First-principles data

With GGA-PBEsol, we obtain for the band of the antisymmetric C-H stretch of CH3 bonded to N (the lower in wavenumber of 2 such; 2 modes per cell) at the reacting site after the step SiMe3(NMe2) → SiMe3* + NMe2* on clean silicon (100) surface with p(2×2) dimer buckling (1.2 nm² supercell) (remark: the product may have lower forms) an average interatomic distance in the bonds that stretch of 1.111 Å.
Calculations on C on Si's site next to interstitial O in α-quartz SiO2 (P3221) (charge -1, spin 1/2, about C1 symmetry, nucleus: C with 4 O at 1.32 to 1.42 Å, part of the defect, 2.77 Å from the atom with the most spin) with HSE (remark: this charge is never the stable one) yield a smallest-magnitude principal component of the carbon-13 HFC tensor of -3.19 MHz, a ¹³C hyperfine tensor eigenvalue with the second-largest absolute value of -5.85 MHz, a principal ¹³C hyperfine coupling constant of largest magnitude of -7.26 MHz and a core spin-polarisation contribution to the ¹³C Fermi contact term of 0.57 MHz.
Calculations on W on Ru's site at the top of the slip by 1/3[1-100] on (0001) in Ru (P63/mmc) with PBEsol on r2SCAN geometries (remark: not checked against measurements; the reference site may not be converged) yield a segregation energy at the site closest to the fault plane (negative = bound) of -0.110 eV.
With harmonic transition-state theory on optB88-vdW//rev-vdW-DF2, we obtain for the reaction Ti(CH3)2* + H* → Ti(CH3)* + CH4* on Si-terminated TiSi(210) (axes b < c < a) (remark: the same calculation in rev-vdW-DF2 missed its lab check on barriers; the saddle is only one stage's, and another may be higher; a lower minimum lies just before the saddle; DFT didn't follow the whole path) a log10 k_fwd (s⁻¹ per site, unit coverages) at 200 °C of 4.8, a log10 k_fwd (s⁻¹ per site, unit coverages) at 300 °C of 6.3 and a log10 k_fwd (s⁻¹ per site, unit coverages) at 400 °C of 7.3.
Calculations on the (011) face of zirconium disilicide (Cmcm) (outer planes as cut: Si/Si/Zr/Si2 at depths of 0.0/0.4/0.6/1.1 Å, axes: 3.7 × 14.8 × 3.7 Å) with r2SCAN+rVV10//rev-vdW-DF2 (remark: not checked against measurements; the surface reconstructs far from this termination) yield a work function φ of 4.42 eV. Experimentally, ZrSi2 (Cmcm) has a work function of 3.95 eV.
With r²SCAN, we obtain for a missing Ga atom complexed with a Sn-on-In substitution in IGZO (P2/m) (Ga and Zn ordered in rows, charge -2, on the In site with 6 O at 2.17 to 2.23 Å, atom: O with 1 Sn at 2.03 Å and 2 In at 2.13 Å, 2.0 Å from the defect) a QTAIM atomic charge of O in the ground state of -1.23 e and a defect-induced change in the Bader charge on oxygen of 0.07 e.
With B2GP-PLYP-D3(BJ)//ωB97X-D3(BJ), we obtain for the gas-phase dissociative ionization e⁻ + SnCl2(C2H4) → SnCl(C2H4)⁺ + Cl + 2 e⁻ (remark: not checked against measurements) a thermochemical threshold E_th(0 K) of 10.45 eV.
Calculations on an H that isn't a hydroxyl's at an O vacancy holding one H (charge 0; with one electron trapped on metals) in a-In–Ga–Zn–O with cation ratio In:Ga:Zn = 3:1:1 with HSE06 on r2SCAN geometries (remark: not checked against measurements; a learned potential made the glass; such forms are almost never the stable ones; most sites may ionize in a larger cell) yield a site-averaged isotropic hyperfine constant of ¹H (5 sites) of 70 MHz, a min a_iso(¹H) over 5 sites of 23 MHz, a highest isotropic hyperfine constant a_iso of ¹H across 5 sites of 111 MHz and a 1σ width of the distribution of ¹H isotropic hyperfine couplings over 5 sites of 37 MHz.